Simulation summary

GaAl3O6 (space group I41/amd) was studied in hybrid DFT (HSE06), where its net spin moment equals 0.00 Bohr magnetons per atom. NaPt8 (space group P-3m1) was studied in DFT-PBEsol, where its net spin moment equals 0.00 Bohr magnetons per atom. LiMg3InTe5 (space group P1) was studied in r2SCAN+rVV10, where its net spin moment equals 0.00 Bohr magnetons per atom. Mo2Re2O13 (space group Cmc21) was studied in r2SCAN+U+rVV10, where its net spin moment equals 0.00 Bohr magnetons per atom.